DFT results

Within HSE06 on r²SCAN geometries, an O atom (bonded to 1 In and 3 Ga; 2.83 Å from the defect) at an O vacancy holding two H (charge +2; as one H on metal and a hydroxyl; the missing O was bonded to 3 Ga; nearest metals Ga at 1.9 Å, Ga at 2.2 Å, Ga at 2.3 Å, In at 3.5 Å and Ga at 3.7 Å) in amorphous indium-gallium oxide (1:5 In:Ga) (remark: such values missed their lab check; a learned potential made the glass; the sign means little, as η is near 1) is found to have a nuclear quadrupole coupling constant C_Q of ¹⁷O of -2.57 MHz.

Within DFT (r2SCAN), an O atom (bonded to 3 Ga; 2.78 Å from the defect) at interstitial H (charge -1; as H on metal; nearest metals Ga at 1.7 Å, Zn at 1.9 Å, Ga at 2.5 Å, Ga at 2.6 Å and Ga at 3.2 Å) in a-InGaZnO (In:Ga:Zn = 1:4:1) (remark: such values missed their lab check; a learned potential made the glass; usually not the lowest form at this charge; the sign means little, as η is near 1) is found to have a nuclear quadrupole coupling constant C_Q of ¹⁷O of 4.54 MHz and an asymmetry parameter of the nuclear quadrupole interaction of 0.91.

An O atom (bonded to 1 In, 1 Ga and 1 Zn; 3.04 Å from the defect) at an O vacancy holding one H (charge -1; as H on metal; the missing O was bonded to 2 In and 2 Zn; nearest metals Zn at 1.5 Å, In at 1.7 Å, Zn at 2.1 Å, In at 2.5 Å and In at 3.5 Å) in a-InGaZnO (In:Ga:Zn = 2:1:3) was studied in LAK on r²SCAN geometries (remark: such values missed their lab check; a learned potential made the glass; it may ionize in a larger cell; metals trap two of the electrons, and in HSE06 such forms are almost never as stable as charge +1; the sign means little, as η is near 1), where its nuclear quadrupole coupling constant C_Q of ¹⁷O equals 4.43 MHz.

An O atom (bonded to 3 In; 3.00 Å from the defect) at an O vacancy holding one H (charge +1; as H on metal; the missing O was bonded to 3 In; nearest metals In at 1.9 Å, In at 2.0 Å, In at 2.1 Å, In at 3.6 Å and In at 3.7 Å) in amorphous In-Zn oxide (In:Zn = 5:1) was studied in DFT (r2SCAN) (remark: such values missed their lab check; a learned potential made the glass), where its nuclear quadrupole coupling constant C_Q of ¹⁷O equals 5.63 MHz and its asymmetry parameter of the nuclear quadrupole interaction equals 0.48.

An O atom (bonded to 1 Ga and 2 Zn; 3.45 Å from the defect) at an O vacancy (charge +2; the missing O was bonded to 2 Ga and 1 Zn; nearest metals Zn at 2.0 Å, Ga at 2.2 Å, Ga at 2.9 Å, Zn at 3.3 Å and Ga at 3.5 Å) in amorphous gallium-zinc oxide (1:1 Ga:Zn) was studied in LAK on r²SCAN geometries (remark: such values missed their lab check; a learned potential made the glass), where its nuclear quadrupole coupling constant C_Q of ¹⁷O equals 3.71 MHz.

Within LAK on r²SCAN geometries, an O atom (bonded to 4 In; 3.33 Å from the defect) at an O vacancy (charge 0; the missing O was bonded to 4 In; nearest metals In at 1.7 Å, In at 2.2 Å, In at 2.3 Å, In at 2.6 Å and In at 3.8 Å) in amorphous In2O3 (remark: such values missed their lab check; a learned potential made the glass; it may ionize in a larger cell; includes a lasting rearrangement of the glass) is found to have a nuclear quadrupole coupling constant C_Q of ¹⁷O of 1.67 MHz.

Within LAK on r²SCAN geometries, an O atom (bonded to 3 In; 2.53 Å from the defect) at an O vacancy holding two H (charge 0; as two H on metals; the missing O was bonded to 1 In, 1 Ga and 2 Zn; nearest metals Ga at 1.6 Å, Zn at 1.9 Å, In at 2.5 Å, Zn at 2.7 Å and Zn at 3.4 Å) in a-InGaZnO (In:Ga:Zn = 4:2:3) (remark: such values missed their lab check; a learned potential made the glass; the sign means little, as η is near 1) is found to have a nuclear quadrupole coupling constant C_Q of ¹⁷O of -3.89 MHz.

Within HSE06 on r²SCAN geometries, an O atom (bonded to 3 Ga and 1 Zn; 3.00 Å from the defect) at interstitial H (charge -1; as a hydroxyl; nearest metals Zn at 2.3 Å, Ga at 2.4 Å, Ga at 2.5 Å, Ga at 2.7 Å and Ga at 2.8 Å) in amorphous gallium-zinc oxide (2:1 Ga:Zn) (remark: such values missed their lab check; a learned potential made the glass; metals trap two of the electrons; includes a lasting rearrangement of the glass) is found to have a nuclear quadrupole coupling constant C_Q of ¹⁷O of 3.55 MHz.

An O atom (bonded to 2 In and 2 Zn at 1.93 to 2.20 Å) (the higher in coupling of 2 such) in amorphous indium-zinc oxide (1:1 In:Zn) (defect-free, quenched sample 7) was studied in DFT (r2SCAN) (remark: such values missed their lab check; a learned potential made the glass), where its nuclear quadrupole coupling constant C_Q of ¹⁷O equals 1.35 MHz and its asymmetry parameter of the nuclear quadrupole interaction equals 0.26.

Within HSE06 on r²SCAN geometries, an O atom (bonded to 1 In, 1 Ga and 1 Zn; 3.00 Å from the defect) at an O vacancy holding two H (charge 0; as two H on metals; the missing O was bonded to 2 In, 1 Ga and 1 Zn; nearest metals In at 2.0 Å, Ga at 2.3 Å, Zn at 2.6 Å, In at 2.6 Å and Zn at 3.5 Å) in low-density non-crystalline InGaZnO4 (mass density 4.75 g/cm³) (remark: such values missed their lab check; a learned potential made the glass; includes a lasting rearrangement of the glass) is found to have a nuclear quadrupole coupling constant C_Q of ¹⁷O of 5.09 MHz.

An O atom (bonded to 4 Zn; 3.03 Å from the defect) at an O vacancy with one H 3.5 Å away (charge -1; as H on metal; the missing O was bonded to 1 In and 3 Zn; the metals nearest to the vacant site are In at 1.6 Å, Zn at 1.9 Å, Zn at 2.6 Å, Zn at 2.6 Å and Zn at 3.0 Å) in amorphous indium-zinc oxide (1:5 In:Zn) was studied in DFT (r2SCAN) (remark: such values missed their lab check; a learned potential made the glass; metals trap two of the electrons, and in HSE06 such forms are almost never as stable as charge +1; includes a lasting rearrangement of the glass), where its nuclear quadrupole coupling constant C_Q of ¹⁷O equals -2.53 MHz and its asymmetry parameter of the nuclear quadrupole interaction equals 0.65.

Within DFT (r2SCAN), an O atom (bonded to 1 In, 1 Ga and 1 Zn; 3.07 Å from the defect) at interstitial H (charge -1; as H on metal; nearest metals Zn at 1.6 Å, Zn at 1.8 Å, In at 2.6 Å, Ga at 3.1 Å and Ga at 3.4 Å) in amorphous In-Ga-Zn oxide (In:Ga:Zn = 2:3:1) (remark: such values missed their lab check; a learned potential made the glass; usually not the lowest form at this charge; includes a lasting rearrangement of the glass) is found to have a nuclear quadrupole coupling constant C_Q of ¹⁷O of 4.14 MHz and an asymmetry parameter of the nuclear quadrupole interaction of 0.26.

Within LAK on r²SCAN geometries, an O atom (bonded to 4 In; 2.63 Å from the defect) at an O vacancy (charge 0; the missing O was bonded to 2 In and 2 Zn; nearest metals Zn at 1.7 Å, In at 2.1 Å, In at 2.1 Å, Zn at 2.7 Å and Zn at 3.3 Å) in amorphous In-Zn oxide (In:Zn = 1:2) (remark: such values missed their lab check; a learned potential made the glass; it may ionize in a larger cell) is found to have a nuclear quadrupole coupling constant C_Q of ¹⁷O of 1.95 MHz.

An O atom (bonded to 2 In and 2 Ga; 3.91 Å from the defect) at an O vacancy (charge +2; the missing O was bonded to 4 In; nearest metals In at 2.3 Å, In at 2.3 Å, In at 2.5 Å, In at 2.7 Å and Ga at 3.8 Å) in amorphous indium-gallium oxide (2:1 In:Ga) was studied in HSE06 on r²SCAN geometries (remark: such values missed their lab check; a learned potential made the glass), where its nuclear quadrupole coupling constant C_Q of ¹⁷O equals -3.50 MHz.

Within LAK on r²SCAN geometries, an O atom (bonded to 2 In and 2 Zn; 3.53 Å from the defect) at an O vacancy holding one H (charge +1; as H on metal; the missing O was bonded to 4 In; nearest metals In at 2.1 Å, In at 2.2 Å, In at 2.4 Å, In at 2.8 Å and Zn at 3.7 Å) in amorphous indium-zinc oxide (2:1 In:Zn) (remark: such values missed their lab check; a learned potential made the glass; the structure isn't a minimum in HSE06) is found to have a nuclear quadrupole coupling constant C_Q of ¹⁷O of -1.99 MHz.

An O atom (bonded to 1 In, 1 Ga and 2 Zn; to 1 In, 1 Ga and 1 Zn without the defect; 2.50 Å from the defect) at an O vacancy (charge +2; the missing O was bonded to 4 Zn; nearest metals Zn at 2.0 Å, Zn at 2.1 Å, Zn at 2.1 Å, Zn at 2.3 Å and Ga at 3.3 Å) in amorphous In-Ga-Zn oxide (In:Ga:Zn = 5:1:6) was studied in DFT (r2SCAN) (remark: such values missed their lab check; a learned potential made the glass), where its nuclear quadrupole coupling constant C_Q of ¹⁷O equals -2.59 MHz and its asymmetry parameter of the nuclear quadrupole interaction equals 0.86.